Simulation summary

According to DFT-HSE06, La₂PtZnSi₂ (space group P6̄m2) (remark: doubtful: it includes the strain energy of another functional's geometry) has a formation energy of -1.0 eV per atom.